Calculated properties

We ran r²SCAN on Li2MnO2 (P-3m1) and found that its largest local moment is 4.22 Bohr magnetons, its Js is 0.00 T and its ferromagnetic stabilization energy relative to the lowest competing magnetic order is -31 meV per magnetic atom.

When LaSnSbO6 (P312) (temperature: 300, carriers: electrons, doping: 19) is calculated with r²SCAN's bands with HSE06's correction to the gap (without spin-orbit coupling), the calculated bandgap used in the calculation is 5.12 eV.